First-principles data

PBEsol on r²SCAN+rVV10 geometries predicts that (001)-oriented polar orthorhombic Hf0.5Zr0.5O2 (space group Pca2_1) between short-circuited (110)-oriented molybdenum electrodes (8 cation planes thick, ordered alloy, bcc Mo strained to fit the film, abrupt single-domain model, polarization counted from cubic fluorite, with 1/2 O added and 1/2 H added for each outermost cation at its top interface, polarized toward the top interface) (remark: not checked against measurements; includes any change in the interface's reconstruction) has an energy change from the stoichiometric interface (relative to O2 and H2 at 0 K, uncorrected) of -4.47 eV per OH added. scalar-relativistic r²SCAN predicts that an isolated pair of neutral Li and Ir atoms (lowest electronic state found, spin-unrestricted) has an expectation value of the S² operator with the atoms 0.9 Å apart of 0.00, an expectation value of the S² operator with the atoms 1 Å apart of 0.00, an expectation value of the S² operator with the atoms 1.1 Å apart of 0.00, an expectation value of the S² operator with the atoms 1.2 Å apart of 0.00, an expectation value of the S² operator with the atoms 1.3 Å apart of 2.03 and an expectation value of the S² operator with the atoms 1.4 Å apart of 2.03. r²SCAN + Boltzmann transport predicts that CaCu5-type SrCu5 (remark: this method missed its lab check) has an electron mean free path λ along a at 295 K, from the ρλ product and the phonon-limited resistivity of 10.5 nm, an electron mean free path λ along c at 295 K, from the ρλ product and the phonon-limited resistivity of 10.5 nm, a current-weighted electron MFP along a at 295 K of 12.8 nm and a current-weighted average electronic mean free path in the c direction at 295 K of 11.2 nm. PBE0-D3(BJ) predicts that gaseous HfCl3(O2CH) has a shortest Hf-Cl bond length (center to ligand) of 2.309 Å, a r_max(Hf–Cl), central atom to ligand of 2.323 Å, a shortest Hf-O bond length (center to ligand) of 2.151 Å, a r_max(Hf–O), central atom to ligand of 2.223 Å, a q_IAO of the central Hf of 1.38 e and a Bader charge of the central Hf atom of 2.53 e. DFT-LDA gives wurtzite ZnO with Li on 25% of the cation sites and B on 25% of the cation sites (stress-free, one quasi-random Zn24Li12B12O48 cell, single domain) (remark: the same calculation in r2SCAN+rVV10 missed its lab check) a piezoelectric modulus d33 of 12.5 pm/V, a piezoelectric modulus d31 of -6.3 pm/V, a piezoelectric modulus d15 of -9.3 pm/V and a substrate-clamped piezoelectric response d33,f along c of 6.06 pm/V. RPBE + transition-state theory with r²SCAN vibrations predicts that interstitial Al in Al3Ni (space group Pnma) (remark: the same calculation in r2SCAN missed its lab check on diffusion in compounds; its lowest form is Al on Ni's site plus Ni interstitial) has a base-10 logarithm of the a-axis defect diffusivity in cm²/s at 300 °C of -7.0. r²SCAN+rVV10 gives CH3F adsorbed on Si(100)-(2×1) with one OH and one H per dimer, all OH on the same side of the row (non-dissociative adsorption, θ = 0.85 nm⁻²) an adsorbate charge state from Bader charge analysis (net charge, electron gain negative) of 0.00 e and a shift in the local vacuum level above the surface upon adsorption of 0.08 eV. rev-vdW-DF2 gives CH3C(CH2)NCH adsorbate on CoSi2(111), Si-terminated a sum of net atomic Bader charges over the adsorbate of -1.12 e, a work-function difference between the surface with and without the adsorbate, one adsorbate per 1.12 nm² of -0.64 eV and a maximum harmonic vibrational wavenumber of the adsorbate of 3052 cm⁻¹. r²SCAN+rVV10 predicts that an Pb atom adsorbed on divacancy-defective free-standing graphene (remark: this method missed its lab check) has an E_bind at the most favourable binding site, free-atom reference, positive when bound of 2.97 eV, an energy relative to bulk Pb at its deepest site of 0.13 eV and an energy change from an adatom on the pristine sheet to the most stable site of -2.50 eV. PBE0-D3(BJ) gives gaseous [V(NCO)4]2 (remark: a ground state's spin is unsure) an electric dipole moment of 0.01 D, a HOMO level of -8.19 eV, a calculated HOMO-LUMO separation of 3.36 eV, a ZPE correction to the electronic energy of 288.4 kJ mol⁻¹, a S°(298 K) of 813 J/(mol K) and a harmonic frequency of the strongest IR band of 2313 cm⁻¹. r²SCAN ΔSCF on HSE06 geometries predicts that a Si atom (bonded to 4 Si at 2.36 to 2.37 Å; 8.7 Å into the Si from the interface) in a stack of SiO2 on Si(001) under 1.5% biaxial tension (remark: atoms' shifts narrowly missed their lab check; one small model of the interface; the frozen core made Si's shifts 12% too large in test molecules) has a silicon 2p binding energy minus its average over the interior of the Si layer of -0.01 eV. r²SCAN + one-dimensional multiphonon theory with HSE06 coupling gives silicon at the nitrogen position in gallium mononitride (GaN) (spin state with total moment 2 μB for defect charge +1 and 1 μB for defect charge 0) (remark: one charge is never the lowest (negative U); the same atoms are lower as another defect; the carrier changes its orbital on the way; from an extrapolated curve; such values missed their lab check badly, and real capture can be far faster) a direct nonradiative multiphonon hole capture cross section at T = 300 K, initial charge state 0 of 5.7e-15 cm². rev-vdW-DF2 predicts that the bond scission of adsorbed CH2CH that gives CH2C* and H* on ruthenium (10-15) (remark: this method missed its lab check) has an ETS − EIS, with the adsorbed reactant as initial state of 0.31 eV. RPBE ΔSCF on r²SCAN+rVV10 geometries gives a surface Mo atom (bonded to 10 Mo, and to 2 F of the adsorbate; 0.1 Å above the adsorbate-free surface's top heavy atom) beside reacted F2 (split into 2 × F (on Mo)) on adsorbate-free Mo (110) facet (at a coverage of 0.89/nm²) (remark: its lab check passed, but had no case like this; other products may be lower) a binding energy of the Mo 3d5/2 photoemission line (zero at the Fermi level, calibrated using one measured line) of 228.00 eV and a ΔEB(Mo 3d5/2) relative to the substrate line of 0.10 eV. B2GP-PLYP-D3(BJ)//ωB97X-D3(BJ) gives gaseous n-C3F7OCH3 (name: heptafluoropropyl methyl ether) (remark: not checked against measurements) a first adiabatic ionization energy (cation fragmented but still loosely held together) of 10.92 eV, an adiabatic electron affinity (optimised anion fragmented but still loosely held together) of 0.84 eV and a VDE of the anionic complex of weakly interacting fragments of 5.54 eV. scalar-relativistic MP2 gives an isolated pair of neutral Be and Pb atoms (lowest electronic state found, relative to the separate atoms) (remark: not checked against measurements) a two-body interaction energy at 0.3 Å separation of 2165.0 eV, a two-body interaction energy at 0.35 Å separation of 1484.1 eV, a two-body interaction energy at 0.4 Å separation of 1046.3 eV, a two-body interaction energy at 0.45 Å separation of 759.8 eV, a two-body interaction energy at 0.5 Å separation of 567.5 eV and a two-body interaction energy at 0.6 Å separation of 337.7 eV. RPBE//rev-vdW-DF2 gives the reaction CCN* → C2* + N* on Ir(211) (remark: not checked against measurements) a reaction energy with each species adsorbed separately of -0.75 eV. r²SCAN gives a free-standing 0.46 nm thick (100) film of zirconium(III) nitride (ZrN) (space group Fm-3m, no. 225) (thickness 2 ML, temperature 300 K, current direction [011]) (remark: not checked against measurements) a width-normalised ballistic conductance for a chemical potential shift of -0.2 eV of 6.86 G₀/nm, a width-normalised ballistic conductance for a chemical potential shift of -0.1 eV of 7.49 G₀/nm, a width-normalised ballistic conductance for a chemical potential shift of +0.1 eV of 8.09 G₀/nm and a width-normalised ballistic conductance for a chemical potential shift of +0.2 eV of 8.46 G₀/nm. r²SCAN+rVV10 predicts that the reaction PH3(g) → PH2* + H* (dissociative adsorption) at the two atoms of one dimer (bare Si and bare Si) on clean Si0.25Ge0.75(001)-(2×1) surface (A = 2.51 nm² per surface cell) (remark: this method missed its lab check on barriers; one random arrangement of the alloy) has an activation barrier relative to the adsorbed state of 0.76 eV, a transition state energy with respect to the isolated reactants of -0.53 eV and a reverse reaction barrier of 1.79 eV. ωB97M-V//PBE0-D3(BJ) gives the gas-phase reaction Cu(OH) → Cu + OH (remark: not checked against measurements) a bond dissociation enthalpy (BDE) at 298 K of 312.6 kJ mol⁻¹, a reaction Gibbs free energy at 298 K and 1 bar of 281 kJ mol⁻¹, a reaction Gibbs free energy at 500 K and 1 bar of 259 kJ mol⁻¹ and a reaction Gibbs free energy at 700 K and 1 bar of 237 kJ mol⁻¹. r²SCAN+rVV10 gives the reaction Si-CH3 + H2 → Si-H + CH4 of one molecule with one Si-CH3 bond in organosilicate glass (SiCOH) with CH3/Si = 1/3 (Si30C10O55H30 model) (for one 1.83 Å Si–C bond selected for low product energy, attacked Si coordinated by 3 O and 1 C, leaving C by 3 H and 1 Si, at 110°, 111° and 112° to the breaking bond) (remark: the glass is a bond-switching model) a calculated Γ-point band gap of the cell before the molecule is introduced of 6.20 eV, a calculated Γ-point electronic gap of the cell in the initial state (molecule in place, not yet reacted) of 6.20 eV, a calculated zone-centre energy gap of the cell at the reaction's saddle point of 4.71 eV and a calculated zone-center band gap of the reacted supercell of 6.28 eV. r²SCAN+rVV10 predicts that one Au atom on free-standing monolayer h-BN with a six-atom hole (one ring) (where it lands, in a periodic sheet of 66 atoms) has a top filled electronic level, measured from the vacuum level on the side where the atom sits of -3.87 eV and a LUMO energy referenced to vacuum at the atom-bearing face of -3.08 eV. r²SCAN+rVV10 gives BCl3 adsorbed on amorphous SiO2 with 4.1 F per nm² (coverage 0.69 per nm², intact) (remark: one small patch, and a learned potential made the glass; the surface is metastable, as it has a lower form; at best metastable, as a reacted form is lower in r2SCAN+rVV10) an adsorbate charge state from Bader charge analysis (net charge, electron gain negative) of 0.02 e and a shift in the local vacuum level above the surface upon adsorption of -0.03 eV. r²SCAN gives P at the Cu/TiN coincidence phase boundary with (111) planes facing each other and N-terminated TiN (interfacial solute density of one atom per 0.66 nm², 4:3 surface cells in coincidence at 30°, TiN side strained by -2.4% and -2.4%) (remark: not checked against measurements; an idealized interface, with no sites tried inside the TiN) an energy change on moving the solute from a substitutional site in bulk Cu to the most stable segregation site of -0.22 eV.